* Ge2S5 in C2/m: DFT (r2SCAN) volume 23.9 A^3/atom